Calculated properties

When monoclinic Sc₂AlGaN₄ in No. 8 is calculated with GGA-PBE, the mean distance from Al to its 6 nearest neighbours is 2.121 Å and the mean distance from Ga to its 6 nearest neighbours is 2.193 Å.